Computed values

Calculations on an O atom (bonded to 1 In and 2 Ga; 2.25 Å from the defect) at interstitial H (charge -1; as H on metal; nearest metals Ga at 1.6 Å, Ga at 2.0 Å, Ga at 2.8 Å, Zn at 3.3 Å and In at 3.4 Å) in InGaZnO4 (amorphous, low density, 4.75 g/cm³) with DFT-r2SCAN (remark: such values missed their lab check; a learned potential made the glass; usually not the lowest form at this charge) yield a ¹⁷O NMR quadrupolar coupling parameter C_Q of -5.37 MHz and a quadrupole asymmetry parameter η of 0.66.